{"formula": "gas-phase dissociative electron attachment e⁻ + CoCp(N2) → Co(N2) + Cp⁻", "xc": "r²SCAN-D4//ωB97X-D3(BJ)", "remark": "not checked against measurements; a ground state's spin is unsure", "thermochemical threshold energy at 0 K [eV]": 2.12}
{"formula": "Se(OH)⁺ + OH⁻ channel in the electron-impact ion-pair dissociation of gas-phase Se(OH)2", "xc": "r²SCAN-D4//ωB97X-D3(BJ)", "remark": "not checked against measurements", "thermochemical threshold energy at 0 K [eV]": 10.27}
{"formula": "the gas-phase ion-pair formation e⁻ + Et2S2 → CH3CH2SSCH2⁺ (rearranged) + CH3⁻ + e⁻", "case": "parent molecule: diethyl disulfide", "xc": "ωB97M-V//ωB97X-D3(BJ)", "remark": "not checked against measurements", "thermochemical threshold energy at 0 K [eV]": 10.17}
{"formula": "gas-phase dissociative electron attachment e⁻ + SnH2Ph → SnH2 + Ph⁻", "xc": "CCSD(T)//ωB97X-D3(BJ)", "remark": "not checked against measurements", "thermochemical threshold energy at 0 K [eV]": 1.07}
{"formula": "the gas-phase dissociative electron attachment e⁻ + IrH2 → IrH + H⁻", "xc": "B2GP-PLYP-D3(BJ)//ωB97X-D3(BJ)", "remark": "not checked against measurements", "thermochemical threshold energy at 0 K [eV]": 2.49}
{"formula": "reaction RuO2F2(g) + e⁻ → RuOF2⁺(g) + O(g) + 2e⁻", "xc": "r²SCAN-D4//ωB97X-D3(BJ)", "remark": "not checked against measurements; a ground state's spin is unsure", "thermochemical threshold energy at 0 K [eV]": 14.36}
{"formula": "the gas-phase dissociative ionization e⁻ + Co(EtCp)H → Co(EtCp) + H⁺ + 2 e⁻", "xc": "r²SCAN-D4//ωB97X-D3(BJ)", "remark": "not checked against measurements", "thermochemical threshold energy at 0 K [eV]": 16.67}
{"formula": "the gas-phase dissociative electron attachment e⁻ + AlMe(nBu) → AlMe + nBu⁻", "xc": "ωB97M-V//ωB97X-D3(BJ)", "remark": "not checked against measurements", "thermochemical threshold energy at 0 K [eV]": 1.59}
{"formula": "SiH3-loss channel in gas-phase electron ionization of SnH2(SiH3) yielding 2 electrons and SnH2⁺ as loosely associated fragments", "xc": "r²SCAN-D4//ωB97X-D3(BJ)", "remark": "not checked against measurements", "thermochemical threshold energy at 0 K [eV]": 9.59}
{"formula": "reaction GaBr2(g) + e⁻ → GaBr⁺(g) + Br(g) + 2e⁻", "xc": "PBE0-D3(BJ)//ωB97X-D3(BJ)", "remark": "not checked against measurements", "thermochemical threshold energy at 0 K [eV]": 11.18}
{"formula": "gas-phase dissociative electron attachment e⁻ + InMe(NHMe) → InMe + NHMe⁻", "xc": "PBE0-D3(BJ)//ωB97X-D3(BJ)", "remark": "not checked against measurements", "thermochemical threshold energy at 0 K [eV]": 1.01}
{"formula": "fragmentation of an isolated Fe(CO)5 molecule into Fe(CO)4⁻ and CO upon electron attachment", "xc": "PBE0-D3(BJ)//ωB97X-D3(BJ)", "remark": "not checked against measurements; the double hybrid and the other functionals disagree", "thermochemical threshold energy at 0 K [eV]": -0.60}
{"formula": "formation of the SiCl3⁺/InCl2⁻ ion pair in electron collisions with free In(SiCl3)Cl2 molecules", "xc": "ωB97M-V//ωB97X-D3(BJ)", "remark": "not checked against measurements", "thermochemical threshold energy at 0 K [eV]": 7.02}
{"formula": "gas-phase ion-pair formation e⁻ + B(OMe) → B⁺ + OCH3⁻ + e⁻", "xc": "CCSD(T)//ωB97X-D3(BJ)", "remark": "not checked against measurements", "thermochemical threshold energy at 0 K [eV]": 12.90}
{"formula": "process e⁻ + NH2I → NHI⁻ + H (DEA, gas phase, product anion as loosely associated fragments)", "xc": "r²SCAN-D4//ωB97X-D3(BJ)", "remark": "not checked against measurements; a ground state's spin is unsure", "thermochemical threshold energy at 0 K [eV]": 2.27}
{"formula": "reaction SiHClBrI(g) + e⁻ → SiClBrI⁺(g) + H(g) + 2e⁻", "xc": "ωB97M-V//ωB97X-D3(BJ)", "remark": "not checked against measurements", "thermochemical threshold energy at 0 K [eV]": 11.20}
{"formula": "the gas-phase ion-pair formation e⁻ + WBr6 → WBr5⁺ + Br⁻ + e⁻", "xc": "ωB97M-V//ωB97X-D3(BJ)", "remark": "not checked against measurements", "thermochemical threshold energy at 0 K [eV]": 6.29}
{"formula": "gas-phase dissociative ionization e⁻ + PHEt → PEt⁺ + H + 2 e⁻", "xc": "B2GP-PLYP-D3(BJ)//ωB97X-D3(BJ)", "remark": "not checked against measurements", "thermochemical threshold energy at 0 K [eV]": 11.27}
{"formula": "gas-phase electron-impact dissociative ionization TaI4 + e⁻ → I⁺ + TaI3 + 2e⁻", "xc": "ωB97M-V//ωB97X-D3(BJ)", "remark": "not checked against measurements; includes a large, rough spin-orbit shift; a ground state's spin is unsure", "thermochemical threshold energy at 0 K [eV]": 13.29}
{"formula": "gas-phase S⁺ formation via e⁻ + GeS → Ge + S⁺ + 2e⁻", "xc": "B2GP-PLYP-D3(BJ)//ωB97X-D3(BJ)", "remark": "not checked against measurements; an atom's spin-orbit lowering may be too small", "thermochemical threshold energy at 0 K [eV]": 15.87}
{"formula": "gas-phase dissociative electron attachment e⁻ + HfCpF2 → HfCpF + F⁻", "xc": "B2GP-PLYP-D3(BJ)//ωB97X-D3(BJ)", "remark": "not checked against measurements", "thermochemical threshold energy at 0 K [eV]": 3.44}
{"formula": "the gas-phase ion-pair formation e⁻ + SrCp → Sr⁺ + Cp⁻ + e⁻", "xc": "ωB97M-V//ωB97X-D3(BJ)", "remark": "not checked against measurements", "thermochemical threshold energy at 0 K [eV]": 6.85}
{"formula": "gas-phase dissociative ionization e⁻ + Zr(SiH3)(OMe)3 → Zr(OMe)3 + SiH3⁺ + 2 e⁻", "xc": "B2GP-PLYP-D3(BJ)//ωB97X-D3(BJ)", "remark": "not checked against measurements", "thermochemical threshold energy at 0 K [eV]": 10.72}
{"formula": "dissociative electron attachment to gas-phase PtS2 yielding S⁻ and PtS", "xc": "ωB97M-V//ωB97X-D3(BJ)", "remark": "not checked against measurements; spin-contaminated", "thermochemical threshold energy at 0 K [eV]": 1.12}
{"formula": "gas-phase ion-pair formation e⁻ + MnCp → Mn⁺ + Cp⁻ + e⁻", "xc": "B2GP-PLYP-D3(BJ)//ωB97X-D3(BJ)", "remark": "not checked against measurements", "thermochemical threshold energy at 0 K [eV]": 7.88}
{"formula": "gas-phase ion-pair production with cation rearrangement (e⁻ + ZnCl(OCH2CF3) → Zn(OCH2CF3)⁺ + Cl⁻ + e⁻)", "xc": "B2GP-PLYP-D3(BJ)//ωB97X-D3(BJ)", "remark": "not checked against measurements", "thermochemical threshold energy at 0 K [eV]": 9.21}
{"formula": "the gas-phase dissociative electron attachment e⁻ + SiMe2(CF3) → SiMe2 + CF3⁻", "xc": "r²SCAN-D4//ωB97X-D3(BJ)", "remark": "not checked against measurements", "thermochemical threshold energy at 0 K [eV]": 1.31}
{"formula": "the gas-phase dissociative electron attachment e⁻ + BHCl → BH⁻ + Cl", "xc": "PBE0-D3(BJ)//ωB97X-D3(BJ)", "remark": "not checked against measurements", "thermochemical threshold energy at 0 K [eV]": 4.39}
{"formula": "reaction S(O)H(g) + e⁻ → SH⁻(g) + O(g)", "xc": "PBE0-D3(BJ)//ωB97X-D3(BJ)", "remark": "not checked against measurements", "thermochemical threshold energy at 0 K [eV]": 2.05}
{"formula": "gas-phase ion-pair formation e⁻ + AlMe(SH) → AlMe⁺ + SH⁻ + e⁻", "xc": "ωB97M-V//ωB97X-D3(BJ)", "remark": "not checked against measurements", "thermochemical threshold energy at 0 K [eV]": 7.91}
{"formula": "gas-phase dissociative ionization e⁻ + HfCl3(NMe2) → HfCl2(NMe2)⁺ + Cl + 2 e⁻", "xc": "r²SCAN-D4//ωB97X-D3(BJ)", "remark": "not checked against measurements", "thermochemical threshold energy at 0 K [eV]": 12.12}
{"formula": "the gas-phase dissociative electron attachment e⁻ + Pt(acac) → Pt⁻ + acac", "case": "acac: acetylacetonato", "xc": "PBE0-D3(BJ)//ωB97X-D3(BJ)", "remark": "not checked against measurements", "thermochemical threshold energy at 0 K [eV]": 0.95}